Task: estimate the ωB97M-V/SMD//B3LYP-D4 with no outer waters result for [Al(C7H4O3)(H2O)4]⁺(aq) (octahedral, singlet, ligand bound by 1 carboxyl O and 1 phenolic O; ligand, in any protonation state: salicylate).
Answer: IAO charge on Al 1.50 e, intrinsic atomic orbital charge on the salicylate ligand -1.35 e, average H2O ligand charge (IAO) 0.21 e and intrinsic atomic orbital (IAO) charge of the most positive hydrogen 0.453 e

Q: What does ωB97M-V/SMD//B3LYP-D4 with no outer waters give for aqueous [Al(C2O4)3]³⁻ (octahedral, singlet, ligand bound by 6 carboxyl O; ligand, in any protonation state: oxalate)?
A: The IAO charge on Al is 1.43 e and the mean intrinsic atomic orbital charge per oxalate ligand is -1.48 e.

Task: estimate the ωB97M-V/SMD//B3LYP-D4 with no outer waters result for [Al(C7H5O2)(H2O)5]²⁺ in aqueous solution (octahedral, singlet, ligand bound by 1 carboxyl O; ligand, in any protonation state: benzoate).
Answer: IAO charge on Al 1.54 e, intrinsic atomic orbital charge on the benzoate ligand -0.56 e, average H2O ligand charge (IAO) 0.20 e and intrinsic atomic orbital (IAO) charge of the most positive hydrogen 0.458 e

Q: What does ωB97M-V/SMD//B3LYP-D4 with no outer waters give for aqueous [Al(C4H5O6)(H2O)4]²⁺ (octahedral, singlet, ligand bound by 1 alcohol OH and 1 carboxyl O, protonated at alcohol O, carboxyl O and coordinated alcohol O; ligand, in any protonation state: L-tartrate)?
A: The IAO charge on Al is 1.53 e, the intrinsic atomic orbital charge on the L-tartrate ligand is -0.38 e, the average H2O ligand charge (IAO) is 0.21 e and the intrinsic atomic orbital (IAO) charge of the most positive hydrogen is 0.462 e.

Task: estimate the ωB97M-V/SMD//B3LYP-D4 with no outer waters result for aqueous [Al(C5H8NO4)(OH)(H2O)4]⁺ (octahedral, singlet, ligand bound by 1 carboxyl O, protonated at amine N; ligand, in any protonation state: L-glutamate).
Answer: IAO charge on Al 1.47 e, intrinsic atomic orbital charge on the L-glutamate ligand -0.35 e, average H2O ligand charge (IAO) 0.13 e, OH ligand charge (IAO) -0.62 e and intrinsic atomic orbital (IAO) charge of the most positive hydrogen 0.447 e

Task: estimate the ωB97M-V/SMD//B3LYP-D4 with no outer waters result for [Al(C2H3O2)2(H2O)4]⁺(aq) (octahedral, singlet, ligand bound by 2 carboxyl O; ligand, in any protonation state: acetate).
Answer: IAO charge on Al 1.49 e, mean intrinsic atomic orbital charge per acetate ligand -0.57 e, average H2O ligand charge (IAO) 0.16 e and intrinsic atomic orbital (IAO) charge of the most positive hydrogen 0.450 e